| Compound | Case | Theory | Remark | Result |
|---|---|---|---|---|
| bare NiAl(110) surface | Br atom (in Br3Si; bonded to Si, and to Al of the surface) of reacted SiBr4 (split into Br3Si (on Al and Ni) and Br (on Al and Ni)), coverage 1.08 per nm² | r2SCAN+rVV10 | other products may be lower | interatomic distance between bonded Br and Si atoms 2.34 Å; Br–Al bond length to the surface 2.80 Å; height above the topmost non-hydrogen atom of the adsorbate-free surface 2.9 Å |
| H–Si(100)(2×1) with one Si–H bond per dimer atom | Br atom (bonded to Si of the surface; one of 2 alike) of reacted Br2 (split into 2 × Br (on Si)), coverage 0.85 per nm² | r2SCAN+rVV10 | other products may be lower | Br–Si bond length to the surface 2.24 Å; height above the topmost non-hydrogen atom of the adsorbate-free surface 1.8 Å |